Calculated properties

According to vdW-DF-cx, cobalt monoboride (CoB) (space group Pnma) (remark: doubtful) has an electronic DOS in a window of about ±0.2 eV centered on the Fermi energy of 0.211 states/eV per atom.